First-principles data

formula & space group & system & functional & remark & result & experimental value \\
\hline
Pd2Ni2GeSi & P4mm & Fe substituting for Ni, 1 in 8 & r²SCAN & - & substitution energy 1.33 eV & - \\
ZrTaAlC & P6$_3$mc & substitutional O impurity at the C site (O$_\text{C}$), 25% O-doped & WC & - & density of states within about 0.4 eV of the Fermi level 0.329 states/eV per atom & - \\
chalcopyrite CuGaSe2 & I-42d & Cr substituting for Cu, 1 in 8 & HSE & doubtful & computed widest gap near the Fermi level 0.668 eV & undoped CuGaSe2 (chalcopyrite, I-42d): band gap 1.7 eV (298 K) \\
Mg$_2$SeTe & R3m & - & HSE & - & computed smallest direct gap 2.607 eV & - \\
Ti$_4$Pd & I4/mmm & (001) surface plane, slab thickness = 8.5 Å & r²SCAN & - & computed band gap 0.00 eV & - \\
MgZn$_2$SSe$_2$ & I$\bar{4}$m2 & (100) surface plane, slab thickness = 9.9 Å & r²SCAN & - & surface energy 0.48 J/m² & - \\
SrCuCo2F8 & Cmmm & (010) surface, 7.2 Å film & r²SCAN+rVV10 & - & computed band gap 0.18 eV & - \\
InGa$_2$Te$_2$Se & Cm & two-dimensional (2D) nanosheet, 2-layer & optB88-vdW & - & hole mass (harmonic mean over directions) 0.454 m_e & - \\
RaCd$_2$Sb$_2$ & P$\bar{3}$m1 & substitutional Au impurity at the Cd site (Au$_\text{Cd}$), 1 out of 12 & r²SCAN+SOC & doubtful: it includes the strain energy of another functional's geometry & substitution energy 0.64 eV & - \\
TiRhZn & P$\bar{3}$m1 & substitutional Hf impurity at the Ti site (Hf$_\text{Ti}$), 1 out of 12 & LDA & - & density of states within about 0.4 eV of the Fermi level 0.586 states/eV per atom & - \\
BeCd$_3$TeSe$_3$ & R3m & - & r²SCAN & - & energy of formation -0.68 eV per atom & - \\
LaYAu$_4$ & - & slab cut parallel to the (101) plane, ≈10 Å thick, Au → Pd substitution at the outermost Au sites & GGA-PBEsol & - & density of states within about 0.2 eV of the Fermi level 0.528 states/eV per atom & - \\
Pt2CuAl & P4/mmm & In substituting for Pt, 1 in 16 & HSE & - & substitution energy 1.71 eV & - \\
Sr2Ir4ZnSn3 & P-4m2 & neutral Ir vacancy (site 2 of 3), 30-atom cell, from the pure elements & GGA-PBEsol & - & defect formation energy 0.64 eV & - \\
Co$_3$Ni$_2$Ag & P$\bar{6}$m2 & (11$\bar{2}$0) surface plane, slab thickness = 7.6 Å & r²SCAN & - & work function 4.25 eV & - \\
CaLa3Pt2 & Pmc21 & (110) surface, 13.0 Å film & r²SCAN & - & surface energy 0.80 J/m² & - \\